Simulation summary

Within r2SCAN, a platinum atom occupying a chromium lattice site (Pt(Cr)) in K2LiCrF6 in Fm-3m (1 in 4) (remark: doubtful: two programs disagree under PBEsol) is found to have a total spin moment ms of the cell of 10 μB.